Simulation summary

PET-OMat-S (machine-learned potential) run on RuSTe (Cm) finished: volume = 20.5 Å³/atom
PBE run on In5P3As2 (I-4m2), -0.5% uniaxial strain along [100] finished: cell length c = 30.28 Å, crystallographic density D_x = 4.911 g cm⁻³, mean nearest-neighbour distance = 2.605 Å, shortest P–neighbor distance in the first coordination shell = 2.591 Å, longest center-to-vertex distance in the P coordination polyhedron = 2.597 Å, average transverse strain = 0.136 %